Computed values

compound & space group & case & theory & remark & surface energy σ [J m⁻²] & expt. \\
\hline
SnS & Pnma, #62 & (010)-oriented surface, film 6.0 angstroms in thickness & r²SCAN & doubtful: it includes the strain energy of another functional's geometry & 0.4 & - \\
Co$_6$Cu & R$\bar{3}$m, #166 & (11$\bar{2}$0)-oriented surface, film 3.7 angstroms in thickness & PBEsol & - & 2.8 & - \\
PtPdGeSi & Pmc2$_1$, #26 & (010)-oriented surface, film 12.2 angstroms in thickness & revPBE & doubtful: it includes the strain energy of another functional's geometry & 1.2 & - \\
TaC & P6$_3$mc, #186 & (10$\bar{1}$0)-oriented surface, film 14.7 angstroms in thickness & PBEsol & - & 2.3 & TaC (phase not stated): mean surface energy = 1.29 J/m² (1373 K) \\
hawleyite (CdS) & - & (110)-oriented surface, film 18.6 angstroms in thickness & PBE & doubtful: it includes the strain energy of another functional's geometry & 0.4 & - \\
MoCrC$_2$ & P$\bar{3}$m1, #164 & (10$\bar{1}$0)-oriented surface, film 4.9 angstroms in thickness & r²SCAN & doubtful: it includes the strain energy of another functional's geometry & 2.4 & - \\
ZrN & P6$_3$/mmc, #194 & (10$\bar{1}$0)-oriented surface, film 10.9 angstroms in thickness & PBE & - & 2.1 & - \\
InGaNAs & R3m, #160 & (11$\bar{2}$0)-oriented surface, film 7.6 angstroms in thickness & PET-OMat-S (machine-learned potential) & - & 0.5 & - \\
rock-salt TiN & Fm-3m & (001) surface, 6.4 Å film & LDA & - & 1.8 & - \\
chalcopyrite CuAlTe$_2$ & - & (110)-oriented surface, film 6.5 angstroms in thickness & PBE & - & 0.3 & - \\
Ta$_2$VC$_3$ & Immm, #71 & (010)-oriented surface, film 10.9 angstroms in thickness & PBEsol & - & 1.7 & - \\
Sn$_3$Ge$_3$SeS$_2$Te$_3$ & Cm, #8 & (010)-oriented surface, film 18.6 angstroms in thickness & revPBE & doubtful: it includes the strain energy of another functional's geometry & 0.2 & - \\
V$_3$GeN & Cmcm, #63 & (110)-oriented surface, film 8.6 angstroms in thickness & PET-OMAD-S (machine-learned potential) & - & 2.3 & - \\
fcc Ti & - & (001)-oriented surface, film 10.3 angstroms in thickness & PBEsol & doubtful: it includes the strain energy of another functional's geometry & 1.8 & Ti (phase not stated): mean surface energy = 1.69 J/m² (solid-vapor, at the melting point) \\
SiC & P63/mmc & (10-10) surface, 7.4 Å film & non-SCC DFTB (tight binding) & - & 1.5 & SiC (hexagonal, P63mc): mean surface energy = 3 J/m² \\
NbW$_2$CN$_2$ & P$\bar{6}$m2, #187 & (11$\bar{2}$0)-oriented surface, film 7.2 angstroms in thickness & PET-MAD-S 1.6 (machine-learned potential) & - & 3.1 & - \\